Calculated properties

Within r2SCAN meta-GGA, the (001) facet of scheelite-type CaMoO4 (slab thickness = 11.3 Å) is found to have an E_vac − E_VBM of 7.72 eV. The (010) facet of Sc2S2Te in Immm, orthorhombic (slab thickness = 12.6 Å) was studied in DFT (PBEsol), where its E_vac − E_VBM equals 5.30 eV. Within rev-vdW-DF2, the (110) facet of PbHfO3 in C2/m, monoclinic (slab thickness = 14.9 Å) is found to have an E_vac − E_VBM of 5.02 eV. Within DFT-LDA, the (11-20) surface of CdZn3S4 in R3m (7.7 Å film) is found to have an E_vac − E_VBM of 6.17 eV. The (010) surface of Ga2PAs in P21/m (9.8 Å film) was studied in r2SCAN meta-GGA, where its E_vac − E_VBM equals 5.16 eV. Within HSE06 hybrid DFT, the (100) facet of Sr2Ag2NiO2Se2 in I4/mmm, tetragonal (slab thickness = 7.9 Å) is found to have an E_vac − E_VBM of 3.62 eV. The (001) facet of MgSi2O5 in Cmcm, orthorhombic (slab thickness = 14.4 Å) was studied in HSE12s, where its E_vac − E_VBM equals 8.76 eV. Within rVV10, a two-dimensional crystal of TaMo3ReS10 in Cm, monoclinic (layer number N = 1) is found to have an E_vac − E_VBM of 5.40 eV. The (100) facet of Ca2HfO4 in Pbam, orthorhombic (slab thickness = 5.7 Å) was studied in mTASK, where its E_vac − E_VBM equals 4.67 eV. The (010) facet of CdHg2S2Se in Cmc21, orthorhombic (slab thickness = 7.3 Å) was studied in SG4, where its E_vac − E_VBM equals 5.49 eV. Within r2SCAN meta-GGA, neutral antisite lead on the cadmium sublattice (Pb(Cd)) in a sheet of Pb3CdSSe3 (32-atom simulation cell) (remark: doubtful) is found to have an E_vac − E_VBM of 4.69 eV. A two-dimensional crystal of MgBi2Te4 was studied in r2SCAN meta-GGA, where its E_vac − E_VBM equals 5.43 eV. The (100) facet of Cs2MoOCl5 in I4mm, tetragonal (slab thickness = 14.3 Å) was studied in r2SCAN+D3(BJ), where its E_vac − E_VBM equals 5.88 eV. Within DFT-LDA, the (11-20) facet of RbLi2BiCl6 in R-3, rhombohedral (slab thickness = 13.1 Å) (remark: doubtful: the cells may differ in a second way, such as a distortion that only some of them made, so their differences needn't come from the stated change) is found to have an E_vac − E_VBM of 7.04 eV. Within HSEsol, the (010) surface of Pb2SnS3 in Pmmn (12.4 Å film) is found to have an E_vac − E_VBM of 4.26 eV. Within r2SCAN+rVV10, the (101) facet of NaTlO2 in I41/amd, tetragonal (slab thickness = 8.5 Å) is found to have an E_vac − E_VBM of 4.90 eV. The (111) surface of Rb2MnI6 in Fm-3m (6.4 Å film) was studied in HSE06 hybrid DFT, where its E_vac − E_VBM equals 6.13 eV. Within r2SCAN+D3(BJ), a two-dimensional crystal of ScBiTe3 in R3m, rhombohedral (2 layers thick) (remark: doubtful) is found to have an E_vac − E_VBM of 6.16 eV. Within HISS, the (100) facet of β-RbCrCl3 in C2/m, monoclinic (slab thickness = 18.0 Å) (remark: not the ground state) is found to have an E_vac − E_VBM of 5.88 eV. The (010) facet of ZnGePAs in Cc, monoclinic (slab thickness = 7.8 Å) was studied in WC, where its E_vac − E_VBM equals 5.19 eV. The (001) surface of Na4SnSe4 in P-421c (10.9 Å film) was studied in DFT-LDA, where its E_vac − E_VBM equals 5.64 eV. The (010) surface of BaAgBiSe3 in P21/m (8.5 Å film) was studied in HISS, where its E_vac − E_VBM equals 5.58 eV. Within r2SCAN meta-GGA, the (010) surface of Ga3Al2As3Sb2 in Cm (8.3 Å film) is found to have an E_vac − E_VBM of 5.14 eV. The (100) surface of Cu2SiSe3 in Cmc21 (5.7 Å film) was studied in vdW-DF3-opt1, where its E_vac − E_VBM equals 5.14 eV.